Formula & Symmetry & Case & Method & Remark & μ(Al) at the nearest site to the fault plane [μB] & Magnetic moment of Al far from the fault [μB] \\
\hline
Ti & P63/mmc & Al_Ti at the unstable stacking fault along the 1/3[-12-10] slip path on (10-10) & DFT (r2SCAN) & this method probably overstates the magnetism & 0.02 & 0.00 \\